{"formula": "anti-CdCl2-type Cs₂O", "sg": "R3̄m", "case": "+3% (0001) biaxial strain, out-of-plane dimension fixed", "xc": "DFT (LDA)", "energy difference ΔE with respect to the unstrained lattice [meV/atom]": 6.790, "direction-averaged in-plane stress σip (positive for tension) [GPa]": 1.087}